Simulation summary

Compound, Symmetry, Case, Theory, Result, expt.
3R β-CuSCN, R3m, -, DFT (r2SCAN), energy above hull 286 meV/atom; cohesive energy 4.68 eV/atom; density 2.98 g/cm³, CuSCN (phase not stated): density 2.85 g/cm³ (288 to 298 K)
Sr2Pt3AuGa4, P-4m2, "(100) surface, ending in SrPt2Ga2 over SrPtAuGa2", DFT (r2SCAN), work function 3.71 eV, -
GaAlF6, R-3, Ti_Al defect, hybrid DFT (HSE06), transition level above valence band (+1/0) 5.12 eV; transition level below conduction band (+1/0) 3.80 eV; transition level above valence band (0/-1) 8.60 eV; transition level below conduction band (0/-1) 0.32 eV, -
ZnSeO3, Pnma, "interstitial H, in the growth that favours it most", r2SCAN with HSE06 band edges, formation energy with Fermi level at valence band top (charge +1) -0.81 eV; formation energy with Fermi level at valence band top (charge 0) 2.25 eV; formation energy with Fermi level at valence band top (charge -1) 5.30 eV, -
LuAgAu3, I4/m, randomly substituted solid solution, DFT (r2SCAN), mean nearest neighbour distances (Lu–Ag) 3.02 Å; mean nearest neighbour distances (Lu–Au) 2.96 Å; mean nearest neighbour distances (Ag–Ag) 2.94 Å; mean nearest neighbour distances (Ag–Au) 2.95 Å; mean nearest neighbour distances (Au–Au) 2.99 Å, -
Cu2ZnSnS4, I-42m, "Mg_Cu defect, growth conditions giving the lowest defect formation energy", r2SCAN with HSE06 band edges, formation energy with Fermi level at valence band top (charge +1) -0.06 eV; formation energy with Fermi level at valence band top (charge 0) 1.08 eV, -
cubic Y2O3 (110), Ia-3, "top layer YO3, then 2 Y, 3 O, Y, YO2, O, 2 Y, O, YO2, Y, 3 O, 2 Y, YO3 and YO2, from the bulk band edges", hybrid DFT (HSE06), ionization energy 5.80 eV, -
GaAl3As4 (110), P-43m, "top layer Al2As2, then GaAlAs2, from the bulk band edges", hybrid DFT (HSE06), electron affinity 3.76 eV, -
Ti2W5 (10-11), R-3m, "top layer Ti, then W", DFT (r2SCAN), outer atoms move out from slab middle (Ti) -0.17 Å, -
Sr5AgGa2 (110), I4/mcm, "top layer Sr2Ag2, then 2 Sr and, on the other side, top layer 2 Sr, then Ga", DFT (r2SCAN), mean surface energy 0.60 J/m²; mean tensile surface stress averaged over directions 0.3 N/m, -
IrV3O9, C2/c, H_i defect, r2SCAN with HSE06 band edges, transition level above valence band (+1/0) 0.82 eV; transition level below conduction band (+1/0) 0.84 eV, -
Y4GeTe4, C2/m, "Zr_Y defect, 4i position, fractional coordinates 0.41, 0, 0.09", hybrid DFT (HSE06), transition level above valence band (+1/0) 0.17 eV; transition level below conduction band (+1/0) 0.00 eV, -